First-principles data

formula; symmetry; case; functional; remark; result
SrIr₂O₆; P3̄1m, no. 162; -; MACE-MPA-0 (machine-learned potential); -; cell volume per atom 15 A^3/atom
BaPbSn₂O₆; Amm2, no. 38; -1% isotropic strain within the (001) plane; r2SCAN meta-GGA; -; cell volume per atom 14 A^3/atom
Ca8Co; Fm-3m; -; DFT-LDA; doubtful; average DOS within approximately ±0.2 eV of the Fermi level 0.641 states/eV per atom
Fr₂CuCl₅; P4/mmm, no. 123; +1.5% equibiaxial strain in (001), other strain components zero; HSE06 hybrid DFT; -; calculated energy band gap 0.0 eV